Computed values

Formula; Space group; System; Theory; Remark; Result
ZnHgCdTe₃(112̄0) surface; P3m1; 6.7-Å-thick slab; GGA-PBEsol; -; calculated smallest direct gap 1.307 eV
Sb2O3; Pccn; (001) surface, 10.8 Å film; GGA-PBE; -; electron affinity 3.11 eV
TiZrN(100) surface; Pmn2₁; 7.9-Å-thick slab; r²SCAN; -; work function 3.04 eV
CdP₂SnS₆; R3̄; -; PBE+D2; -; calculated band gap 1.42 eV
TaWMo2Se8; Pmm2; Sb substituting for Se (next to 1 Mo and 2 W), 1 in 16; PBE+D3(BJ); -; "lattice constant a 3.329 Å; lattice constant b 12.55 Å; lattice constant c 5.774 Å; mean distance from the doped site to its 3 nearest neighbours 2.753 Å; change in volume per atom 0.054 %"
aluminium oxide (Al₂O₃); R3̄; neutral Al monovacancy (VAl) (site 3 of 3), 40-atom supercell; r²SCAN; -; "net spin moment of the cell 3 μB; largest spin moment on one atom 0.576 μB"
GaIn₃O₆; R3; W-for-In substitution (WIn) (site 3 of 3), 1-in-12 replacement; GGA-PBE; -; "lattice constant a 5.485 Å; lattice constant c 14.52 Å; mean distance from the doped site to its 6 nearest neighbours 2.026 Å; change in volume per atom 1.615 %"
MnP-type WP; Pnma; (100) surface, 11.5 Å film; GGA-PBE; -; "mean distance to the nearest neighbour 2.461 Å; distance between the film's outermost nuclei 10.37 Å; shortest distance between two atoms 2.428 Å"
Li2AgAlN2; Pmn21; (100) surface, 4.8 Å film; GGA-PBE; doubtful: the cells may differ in a second way, such as a distortion that only some of them made, so their differences needn't come from the stated change; electron affinity 2.88 eV
ZrSi2; Cmcm; (001) surface, 11.0 Å film; PBE+rVV10L; -; density of states within about 0.2 eV of the Fermi level 0.285 states/eV per atom
WAlGaO₆(100) surface; P4̄2₁m; 9.2-Å-thick slab; LDA; -; electron affinity 6.56 eV
Zr₂TiHfO₈; I4̄2m; neutral O monovacancy (VO) (3-fold site), 24 atoms per supercell, pure elements as reference; GGA-PBE; doubtful: it relaxed to a cell whose proportions differ from the given one's by over 8%; formation energy 5.65 eV
BiSbSe₂S; R3m; -; HSE06+D3(BJ)-ATM; -; calculated band gap 0.69 eV
Pb₅SeTe₄(112̄0) surface; R3̄m; 6.8-Å-thick slab; GGA-PBEsol; -; "mean distance to the nearest neighbour 3.069 Å; distance between the film's outermost nuclei 4.492 Å; shortest distance between two atoms 2.931 Å"
Zn2Te3O8; C2/c; (001) surface, 11.5 Å film; GGA-PBE; -; electron affinity 2.53 eV
In₃AlS₆; R3; -; GGA-PBEsol; -; "hole mass (harmonic mean over directions) 0.670 m_e; shear modulus (Hill average) 30.47 GPa; Young's modulus (Hill average) 81.60 GPa; highest zone-centre vibration of the computed cell 352.9 cm⁻¹; energy of mixing from Al2S3 and In2S3 in the R-3c structure 11.78 meV/atom; Poisson's ratio (Hill average) 0.339"